Ag2Au3S3 [C2] / r2SCAN+rVV10 / Ag 4d projected DOS at the Fermi level (states/eV per Ag atom): 0.37 / Au 5d projected DOS at the Fermi level (states/eV per Au atom): 0.23 / S 3p projected DOS at the Fermi level (states/eV per S atom): 0.72
RhPtP [Pcca] / DFT (r2SCAN) / Rh 4d projected DOS at the Fermi level (states/eV per Rh atom): 0.47 / Pt 5d projected DOS at the Fermi level (states/eV per Pt atom): 0.29 / P 3p projected DOS at the Fermi level (states/eV per P atom): 0.25